First-principles data

We ran a collision-limit estimate on ωB97M-V//PBE0-D3(BJ) on the gas-phase reaction Sn(OAc)2 → Sn(OAc) + OAc (remark: not checked against measurements) and found that its log10(k∞,max/s⁻¹) at 200 °C is -26.0, its log10(k∞,max/s⁻¹) at 300 °C is -18.0 and its log10(k∞,max/s⁻¹) at 400 °C is -12.4.
When the gas-phase DEA reaction BF₂Cl + e⁻ → BFCl⁻ + F is calculated with CCSD(T)//ωB97X-D3(BJ) (remark: not checked against measurements), the thermodynamic energy threshold E_thr at 0 K is 5.81 eV.
We ran r2SCAN+rVV10 on (2,4-dimethylpentadienyl)(ethylcyclopentadienyl)ruthenium adsorbed on β-Si3N4(0001) with 6.0 NH2 and 6.0 NH per nm² (molecularly adsorbed at 0.67 per nm²) (remark: not checked against measurements) and found that its ΔE_ads (negative means binding) is -0.73 eV.
We ran DFT (r2SCAN) on a Zn atom (bonded to 4 O; to 5 O without the defect; 3.26 Å from the defect) at interstitial H (charge -1; as a hydroxyl; nearest metals In at 2.7 Å, In at 2.8 Å, In at 2.8 Å, Ga at 2.9 Å and Zn at 3.3 Å) in amorphous oxide with a metal composition of In:Ga:Zn = 3:1:2 (remark: such values missed their lab check; a learned potential made the glass; it may ionize in a larger cell; metals trap two of the electrons, and in HSE06 such forms are almost never as stable as charge +1) and found that its electric quadrupole interaction constant C_Q(⁶⁷Zn) is 18.5 MHz and its η (EFG) is 0.40.
We ran PBE0-D3(BJ) on r2SCAN+rVV10 geometries on the reaction Si-O + HF → Si-F + H-O of one molecule with one Si-O bond in hydrogen-free a-SiOC containing 9 at.% carbon (Si₄₂C₁₀O₆₄ cell) (single typical site: bond length 1.6 Å, Si under attack with 3 O and 1 C neighbors, departing O with 2 Si neighbors and a bond angle of 131°) (remark: barely checked against measurements; the glass is a bond-switching model; probably about 0.2 eV too low, to judge by coupled cluster on molecules; the attacked bond doesn't fully break; a higher saddle may lie on the way) and found that its transition-state energy relative to the gas-phase molecule and pristine glass is 1.27 eV and its barrier height from the molecule's lowest-energy configuration adjacent to the bond is 1.63 eV.
When Hf₀.₅Zr₀.₅O₂ in the tetragonal P42/nmc structure with Y replacing 6.25% of the cations, charge-balanced by vacancies on 1.56% of the O sites (lattice-matched to the polar phase's (111) plane under -1% biaxial strain, own minimum-energy orientation, cation disorder from a single Hf₁₅Zr₁₅Y₂O₆₃ SQS) is calculated with r2SCAN+rVV10 (remark: this method missed its lab check), the relative energy (polar Pca2_1 film = 0) is 15.1 meV per formula unit.
When the recoil ejection of Cl from the surface of Cl-modified Ru(0001) (5.3 Cl nm⁻² added to the bare surface) (PKA: outermost Cl with 3 Cl–Ru bonds to the surface, E_PKA = 4.096 eV, direction: outward normal, cell: 0.76 nm², temperature: 0 K, one trajectory) is calculated with r2SCAN molecular dynamics, the strongest attractive force pulling the chlorine atom back towards the surface is 2.06 eV/Å, the upward displacement of the Cl atom at maximum force is 0.68 Å, the θ_exit (from the surface normal, as the Cl comes clear) is 0 degrees, the lateral KE of the ejected Cl as it comes clear is 0.00 eV, the substrate kinetic energy as the chlorine atom escapes from the surface is 0.02 eV and the max atomic displacement (slab atoms, at the time of Cl escape) is 0.07 Å.
We ran scalar-relativistic r2SCAN on a pair of neutral Co and Xe atoms in vacuum (lowest state found, E_int/Vnn, with Vnn the nuclear repulsion energy) (remark: not checked against measurements; r2SCAN's free Co atom has a configuration that isn't the lowest in CCSD(T)) and found that its screening function at an interatomic distance of 2.8 Å is -7.45e-06.